crystal  system  theory  remark  C_Q(¹⁷O) [MHz]  electric field gradient asymmetry parameter
reduced-density amorphous InGaZnO4 (ρ = 5.53 g cm⁻³)  O atom (bonded to 1 In, 1 Ga and 2 Zn; 3.10 Å from the defect) at interstitial H (charge -1; as a hydroxyl; nearest metals Ga at 2.4 Å, Zn at 2.5 Å, In at 3.1 Å, Ga at 3.4 Å and Zn at 3.6 Å)  r2SCAN  such values missed their lab check; a learned potential made the glass; metals trap two of the electrons, and in HSE06 such forms are almost never as stable as charge +1; includes a lasting rearrangement of the glass  4.12  0.55